Computed values

We ran r²SCAN on Y2Mn5Co12 in No. 160 and found that its computed E_g is 0.00 eV.
We ran r2SCAN+rVV10 with independent particles and HSE06's gap, where absorption reaches 1 per μm on chalcopyrite CuAlS2 and found that its absorption onset (α = 1 μm⁻¹) is 3.39 eV.
When ScGa3N4 in Cm is calculated with r²SCAN, the density ρ is 5.31 g/cm^3, the E_hull (compound itself excluded from the hull) is 135 meV per atom and the E_coh per atom is 4.86 eV/atom.
When MgCd2Te3 in No. 9 is calculated with r2SCAN+rVV10, the BTE-calculated LTC along the a axis at 300 K using r2SCAN is 3.59 W/m·K, the lattice thermal cond. κ_latt ∥ b (T = 300 K, r2SCAN, Boltzmann eq.) is 3.25 W/m·K, the lattice thermal conductivity κ_L in the c direction at 300 K from the phonon BTE with the r2SCAN functional is 3.55 W/m·K, the MFP below which phonons contribute 50% of κ_lat at 300 K (r²SCAN, BTE) is 170.4 nm, the average LTC at 300 K excluding isotope scattering, from r2SCAN Boltzmann transport calculations is 3.46 W/m·K and the relative weight of four-phonon processes in the scattering of heat-conducting phonons at 300 K (r2SCAN Boltzmann transport) is 26.2 %.